Calculated properties

compound, symmetry, system, functional, calculated highest occupied to lowest unoccupied eigenvalue gap [eV]
Ga₂SbBi, I4̄2d, "Sn(Bi) center, 1/8 substitution", PBEsol+D3, 0.000